Simulation summary

We ran HSE06 on the (001) surface of TaRh2 (Cmcm) (5.8 Å film) and found that its calculated band gap is 0.00 eV.
When the CuPt5 (1 1 0) surface (P4/mmm) (film 5.8 angstroms in thickness) is calculated with LDA (remark: doubtful: it includes the strain energy of another functional's geometry), the surface energy is 2.43 J/m².
We ran r2SCAN on the PtTi2 (1 0 0) surface (I4/mmm) (film 6.3 angstroms in thickness) and found that its work function is 3.64 eV.
When the neutral point defect V_{Rh} in Al6CoRh2Ru3 (Immm) (24 atoms/cell) is calculated with r2SCAN, the mean outward shift of the defect site's first shell of neighbours is -0.010 Å and the largest shift of a host atom is 0.019 Å.
We ran LDA on MoNb2W (F-43m) and found that its density of states within about 0.2 eV of the Fermi level is 0.621 states/eV per atom and its mean Fermi velocity is 7.796 10⁵ m/s.
We ran r2SCAN on Al3CuPd4 (P4/mmm) and found that its lattice constant a is 3.025 Å and its lattice constant c is 12.16 Å.
When PtTa8 (I4/mmm) is calculated with PET-OMat-S (machine-learned potential), the formation energy is -0.19 eV per atom.
When a 2D form of S2Sb (C2/m) (2-layer slab) is calculated with r²SCAN+D3(BJ), the electron affinity is 3.51 eV.
We ran SevenNet-0 (machine-learned potential) on Li2MgSSe3Sn (Pc) and found that its transverse speed of sound in a polycrystal is 1.855 km/s and its elastic Debye temperature is 210.0 K.
When MoPd3Rh5 (Imm2) is calculated with r²SCAN-L, the density of states within about 0.4 eV of the Fermi level is 1.031 states/eV per atom.
When the neutral point defect V_{O} (5-fold site) in CrNbO6Sr2 (C2/m) (30 atoms/cell) is calculated with r2SCAN (remark: not the ground state), the net spin moment of the cell is 9 μB and the largest spin moment on one atom is 2.794 μB.
When Ge3Pd2SiTi4 (Amm2) is calculated with PET-OMAD-S (machine-learned potential), the volume is 15.2 Å³ per atom.